Computed values

| Crystal | Space group | Method | Result |
|---|---|---|---|
| Ag$_2$InTaS$_4$ (silver indium tantalum sulfide) | I$\bar{4}$2m | r2SCAN+rVV10 | ρ 5.49 g/cm³; E$_{coh}$ 4.25 eV per atom |
| intermetallic MnAuIn | F$\bar{4}$3m | r²SCAN | ρ 9.50 g/cm³; E$_{coh}$ 3.23 eV per atom; density of states at the Fermi level 0.585 per eV per atom |